Computed values

Task: estimate the rev-vdW-DF2 result for a bismuth substitutional on tellurium (BiTe) (next to 3 Nb) in NbWTe4 (space group No. 187) (1 out of 16).
Answer: lattice constant a 3.559 Å, lattice constant c 14.24 Å, mean distance from the doped site to its 3 nearest neighbours 3.008 Å and change in volume per atom 0.122 %

Q: What does SevenNet-l3i5+D3(BJ) (machine-learned potential) give for a two-dimensional crystal of ordered W0.5Mo0.5Se2 (space group No. 9) (1L nanosheet)?
A: The energy of formation is -0.53 eV per atom.

Task: estimate the revPBE+D3(BJ) result for a (010)-oriented surface of alpha-PbO2-type SnO2 (space group No. 60) (5.8 Å thick film).
Answer: electron affinity 6.08 eV
Experimentally, SnO2 (P42/mnm) has an electron affinity of 4.5 eV.

Task: estimate the LDA result for NbWS3Se (space group Cm) (remark: doubtful).
Answer: density of states within about 0.4 eV of the Fermi level 0.448 states/eV per atom